Simulation summary

Bis(ethylcyclopentadienyl)ruthenium adsorbed on a full inhibitor layer of (dimethylamino)trimethylsilane (bound by SiMe3(NMe2) → SiC5H14N* + ½ H2; 2.2 per nm²), less one molecule per cell, on clean Ru(10-10) surface (simulation cell cross-section 0.92 nm²) was studied in optB88-vdW//r²SCAN+rVV10 (remark: not checked against measurements; crowded by its periodic images; its electronic state is in doubt; r2SCAN+rVV10's magnetism here may be an artefact), where its molecular adsorption energy, E(surface + molecule) − E(surface) − E(molecule) equals -1.46 eV.

Within ωB97M-V//r²SCAN+rVV10, tetraisopropoxohafnium adsorbed on amorphous HfO2 with 6.7 OH per nm² (2.39 nm² cell) (remark: not checked against measurements; one patch of a glass that a learned potential made) is found to have a molecular adsorption energy, E(surface + molecule) − E(surface) − E(molecule) of -3.60 eV.

Within rev-vdW-DF2//r²SCAN+rVV10, tricarbonyl(1,3-cyclohexadiene)ruthenium adsorbed on a full inhibitor layer of ethanol (bound by EtOH → C2H5O* + ½ H2; 6.7 per nm²), less one molecule per cell, on TiN(100) (clean surface) (simulation cell cross-section 1.78 nm²) (remark: not checked against measurements) is found to have a molecular adsorption energy, E(surface + molecule) − E(surface) − E(molecule) of -0.56 eV.

HfCl4 adsorbed on a full inhibitor layer of acetone (bound by acetone → C3H5O* + ½ H2; 4.7 per nm²), less one molecule per cell, on clean W(110) surface (simulation cell cross-section 1.48 nm²) was studied in rev-vdW-DF2//r²SCAN+rVV10 (remark: not checked against measurements), where its molecular adsorption energy, E(surface + molecule) − E(surface) − E(molecule) equals -0.58 eV.

H2 adsorbed on amorphous Si3N4 with 4.3 NH2 and 4.3 NH per nm², carrying the product of RuCpEt(CO)2 → RuC9H10O2* (with new covalent bonds) (simulation cell cross-section 1.16 nm²) was studied in ωB97M-V//r²SCAN+rVV10 (remark: not checked against measurements; one patch of a glass that a learned potential made; the reference surface relaxed to a lower form; the slab has a lower form), where its molecular adsorption energy, E(surface + molecule) − E(surface) − E(molecule) equals -0.12 eV.

(1-ethyl-1,4-cyclohexadiene)(ethylbenzene)ruthenium adsorbed on amorphous SiO<sub>2</sub> with 4.1 × 10¹⁴ F atoms/cm² (simulation cell cross-section 1.45 nm²) was studied in rev-vdW-DF2//r²SCAN+rVV10 (remark: not checked against measurements; crowded by its periodic images; one patch of a glass that a learned potential made; the slab has a lower form), where its molecular adsorption energy, E(surface + molecule) − E(surface) − E(molecule) equals -0.73 eV.

Within r²SCAN+rVV10, HfCl4 adsorbed on a full inhibitor layer of diethyl disulfide (bound by Et2S2 → 2 C2H5S*; 2.7 per nm²) on bare Cu(111) (1.48 nm² cell) (remark: not checked against measurements) is found to have a molecular adsorption energy, E(surface + molecule) − E(surface) − E(molecule) of -0.79 eV.

Within optB88-vdW//r²SCAN+rVV10, tetrakis(dimethylamido)hafnium adsorbed on a full inhibitor layer of butylphosphonic acid (bound by BuPO3H2 + OH* → PC4H10O3* + H2O; 1.4 per nm²) on amorphous WO<sub>3</sub> surface bearing 4.1 OH groups per square nanometer, a model of the native oxide on W metal (simulation cell cross-section 1.46 nm²) (remark: not checked against measurements; one patch of a glass that a learned potential made) is found to have a molecular adsorption energy, E(surface + molecule) − E(surface) − E(molecule) of -1.73 eV.

Within rev-vdW-DF2//r²SCAN+rVV10, H2 adsorbed on a full inhibitor layer of acetic acid (bound by AcOH + OH* → C2H3O2* + H2O; 4.1 per nm²) on amorphous MoO<sub>3</sub> slab with a surface OH density of 4.1 per nm², modeling the native oxide on molybdenum (simulation cell cross-section 1.46 nm²) (remark: r2SCAN+rVV10 missed its lab check on layers' densities and losses; one patch of a glass that a learned potential made; the reference surface relaxed to a lower form) is found to have a molecular adsorption energy, E(surface + molecule) − E(surface) − E(molecule) of -0.07 eV.

MoCl5 adsorbed on a full inhibitor layer of pinacolborane (bound by HBpin + H* → BC6H12O2* + H2; 2.7 per nm²) on amorphous Al<sub>2</sub>O<sub>3</sub> with 7.2 OH/nm² (simulation cell cross-section 1.11 nm²) was studied in optB88-vdW//r²SCAN+rVV10 (remark: not checked against measurements; one patch of a glass that a learned potential made; the slab has a lower form), where its molecular adsorption energy, E(surface + molecule) − E(surface) − E(molecule) equals -0.89 eV.